Calculated properties

## GeSiC2 (P-4m2), temperature: 300
r2SCAN+rVV10 results
lattice thermal conductivity along [001] at 300 K obtained by solving the BTE with r2SCAN force constants: 205.80 W/(m K)

## Cs2HgSnTe4 (I-42m), temperature: 300
r2SCAN+rVV10 results
lattice thermal conductivity along [001] at 300 K obtained by solving the BTE with r2SCAN force constants: 0.91 W/(m K)

## SrSn4Te5 (I4), temperature: 300
r2SCAN+rVV10 results
lattice thermal conductivity along [001] at 300 K obtained by solving the BTE with r2SCAN force constants: 1.18 W/(m K)

## CdZnI4 (I4_1cd), temperature: 300
r2SCAN+rVV10 results
lattice thermal conductivity along [001] at 300 K obtained by solving the BTE with r2SCAN force constants: 0.32 W/(m K)

## trigonal yttrium oxyfluoride, temperature: 300, grain: 20
r2SCAN results
lattice thermal conductivity along [001] at 300 K obtained by solving the BTE with r2SCAN force constants: 5.86 W/(m K)

## RuOsBe2Ge2 (P4mm), temperature: 300
r2SCAN results
lattice thermal conductivity along [001] at 300 K obtained by solving the BTE with r2SCAN force constants: 14.36 W/(m K)
increase in κ_L from natural abundance to isotopically pure at 300 K in r2SCAN: 15.1 %

## MgCdCl4 (R-3m), temperature: 300
r2SCAN+rVV10 results
lattice thermal conductivity along [001] at 300 K obtained by solving the BTE with r2SCAN force constants: 0.63 W/(m K)

## phosphorus oxynitride (Cc), temperature: 300
r2SCAN results
lattice thermal conductivity along [001] at 300 K obtained by solving the BTE with r2SCAN force constants: 54.72 W/(m K)

## CuZnAuSiTe4 (I-4), temperature: 300
r2SCAN+rVV10 results
lattice thermal conductivity along [001] at 300 K obtained by solving the BTE with r2SCAN force constants: 1.29 W/(m K)

## KZnAs (P6_3/mmc), temperature: 300
r2SCAN results
lattice thermal conductivity along [001] at 300 K obtained by solving the BTE with r2SCAN force constants: 1.46 W/(m K)

## KTlGa2Te3 (P2/m), temperature: 300
r2SCAN+rVV10 results
lattice thermal conductivity along [001] at 300 K obtained by solving the BTE with r2SCAN force constants: 0.37 W/(m K)

## Ca2AlSbO6 (P21/c), temperature: 300
r2SCAN results
lattice thermal conductivity along [001] at 300 K obtained by solving the BTE with r2SCAN force constants: 8.32 W/(m K)

## BeGaNS (P3m1), temperature: 300, grain: 20
r2SCAN results
lattice thermal conductivity along [001] at 300 K obtained by solving the BTE with r2SCAN force constants: 32.68 W/(m K)

## beta′-molybdenum(VI) oxide (P2_1/c), temperature: 300
r2SCAN results
lattice thermal conductivity along [001] at 300 K obtained by solving the BTE with r2SCAN force constants: 4.88 W/(m K)

## SrPtO3 (Cmcm), temperature: 300
r2SCAN results
lattice thermal conductivity along [001] at 300 K obtained by solving the BTE with r2SCAN force constants: 22.50 W/(m K)

## ZrSn3O8 (Pmmm), temperature: 300
r2SCAN results
lattice thermal conductivity along [001] at 300 K obtained by solving the BTE with r2SCAN force constants: 42.04 W/(m K)

## La3Cu3BiSb3 (R3c), temperature: 300
r2SCAN results
lattice thermal conductivity along [001] at 300 K obtained by solving the BTE with r2SCAN force constants: 2.43 W/(m K)

## Bi4CuSnIr7Se11 (R3), temperature: 300
r2SCAN+rVV10 results
lattice thermal conductivity along [001] at 300 K obtained by solving the BTE with r2SCAN force constants: 0.76 W/(m K)

## ZnGa2SnP4 (I-4), temperature: 300
r2SCAN+rVV10 results
lattice thermal conductivity along [001] at 300 K obtained by solving the BTE with r2SCAN force constants: 47.59 W/(m K)

## wurtzite AlN (P63mc), temperature: 300, grain: 20
r2SCAN results
lattice thermal conductivity along [001] at 300 K obtained by solving the BTE with r2SCAN force constants: 311.67 W/(m K)
measured: thermal conductivity = 2.5 W/(cm K) (single crystal, 300 K, grown by sublimation)

## LiSi3As3 (C2/m), temperature: 300
r2SCAN+rVV10 results
lattice thermal conductivity along [001] at 300 K obtained by solving the BTE with r2SCAN force constants: 5.33 W/(m K)

## Li3Nd2BiTe2O12 (I4_1/acd), temperature: 300
r2SCAN results
lattice thermal conductivity along [001] at 300 K obtained by solving the BTE with r2SCAN force constants: 2.63 W/(m K)

## ZnAu2O4 (C2/m), temperature: 300
r2SCAN results
lattice thermal conductivity along [001] at 300 K obtained by solving the BTE with r2SCAN force constants: 11.26 W/(m K)

## GaGe4As (P3m1), temperature: 300
r2SCAN+rVV10 results
lattice thermal conductivity along [001] at 300 K obtained by solving the BTE with r2SCAN force constants: 41.36 W/(m K)
gain in phonon thermal conductivity at 300 K on removing isotope scattering (r2SCAN with a dispersion correction): 8.4 %

## Nb2MoSiTe6 (Pnma), temperature: 300
r2SCAN+rVV10 results
lattice thermal conductivity along [001] at 300 K obtained by solving the BTE with r2SCAN force constants: 13.29 W/(m K)

## AlSiAs (Pmn2_1), temperature: 300
r2SCAN results
lattice thermal conductivity along [001] at 300 K obtained by solving the BTE with r2SCAN force constants: 38.39 W/(m K)

## CeTh7O16 (Fm-3m), temperature: 300
r2SCAN results
lattice thermal conductivity along [001] at 300 K obtained by solving the BTE with r2SCAN force constants: 10.40 W/(m K)

## ZnGa2GeAs4 (I-4), temperature: 300
r2SCAN+rVV10 results
lattice thermal conductivity along [001] at 300 K obtained by solving the BTE with r2SCAN force constants: 26.21 W/(m K)

## Cs3Al3OSe4S (P-1), temperature: 300
r2SCAN results
lattice thermal conductivity along [001] at 300 K obtained by solving the BTE with r2SCAN force constants: 0.70 W/(m K)

## In4Ga4GeSiTe8 (P-4), temperature: 300
r2SCAN+rVV10 results
lattice thermal conductivity along [001] at 300 K obtained by solving the BTE with r2SCAN force constants: 3.17 W/(m K)

## YOsBeB (Pna2_1), temperature: 300
r2SCAN results
lattice thermal conductivity along [001] at 300 K obtained by solving the BTE with r2SCAN force constants: 16.94 W/(m K)

## Be3Al2Si6O18 beryl, temperature: 300
r2SCAN results
lattice thermal conductivity along [001] at 300 K obtained by solving the BTE with r2SCAN force constants: 20.05 W/(m K)
r2SCAN lattice thermal conductivity to linear CTE ratio κ_L/α at 300 K: 16.47 MW/m
measured: thermal conductivity = 5.5 W/(m K) (beryl, single crystal, along c, 311 K, natural aquamarine)